Calculated properties

Q: What does a search for surface states (r2SCAN) give for calcite-type indium borate?
A: The computed reach of empty surface states into the gap is 0.16 eV, the computed reach of filled surface states into the gap is 0.56 eV and the computed part of the gap that surface states fill is 0.72 eV.

Task: estimate the r²SCAN result for the Ti₅Ga₃(100) surface (#140).
Answer: surface energy 2.2 J/m2

Q: What does r²SCAN give for NiAs2O6 (P-31m)?
A: The volume is 10 Å³/atom.

Task: estimate the HSE06 result for germanium (#96).
Answer: complexity factor of the holes in HSE06 12.7, hole mass in HSE06, in the lightest direction 0.22 mₑ, hole mass in HSE06, in the heaviest direction 0.72 mₑ, least vertical distance from the holes' band to the next, near its edge, in HSE06 0.04 eV, assured complexity factor of the holes in HSE06 12.7 and assured density-of-states mass of the holes in HSE06 1.59 mₑ

Task: estimate the r²SCAN result for PrCoAl₄ (#51).
Answer: volume 18 Å³/atom

Q: What does r²SCAN give for the Zr₅AlSn₃(11-20) surface (#193)?
A: The surface energy is 1.7 J/m2.

Q: What does r2SCAN+U give for Lu₁₆Cu₁₅NiO₄₈ (#2) (remark: the magnetic order is undecided)?
A: The magnetic moment is 0.0 μB/atom.

Task: estimate the r²SCAN result for Ca2GeN2 (P42/mbc).
Answer: magnetic moment 0.0 μB/atom

Q: What does r²SCAN give for Li3Ni4Ge2 (P-3m1)?
A: The energy of the cheapest swap of two unlike atoms is 0.38 eV.

Task: estimate the r2SCAN+U result for Ba2VO(PO4)2 (C2/c).
Answer: bulk modulus 57 GPa

Task: estimate the r2SCAN+rVV10 result for the chalcopyrite MgGeSb₂(116) surface.
Answer: surface energy 0.6 J/m2

Q: What does r²SCAN give for CeTiGe (#139)?
A: The volume is 23 Å³/atom.